Computed values

Q: What does HSE06 with spin-orbit coupling give for Bi2PbAg2Ba4Te6 (#166)?
A: The theoretical band gap is 0.36 eV.

Q: What does r2SCAN+rVV10 give for Sn2Sb2Te5 (#164)?
A: The density is 6.40 g/cm³, the energy above competing phases is 2 meV/atom and the cohesive energy is 2.98 eV/atom.

Q: What does r2SCAN meta-GGA give for Tm3LaSe3S3 (#199)?
A: The bulk modulus is 54 GPa.

Task: estimate the GGA-PBEsol result for Al2Fe3 (#79).
Answer: largest atomic moment 2.03 μB, magnetisation 1.06 T, size of the spin polarisation at Fermi level 31 % and lead of parallel spins over the best other order 32 meV per magnetic atom

Task: estimate the HSE06 hybrid DFT result for Ru4SnTi3Ba4K4O24 (#215).
Answer: theoretical band gap 1.20 eV

Q: What does r2SCAN meta-GGA give for Mn3Mo2Si (#194)?
A: The theoretical band gap is 0.00 eV.

Task: estimate the r2SCAN meta-GGA result for PtMn2 (#63).
Answer: volume 14.7 Å³ per atom

Q: What does GGA-PBEsol give for CoFe2Tc (#63)?
A: The net moment is 0.00 μB per atom.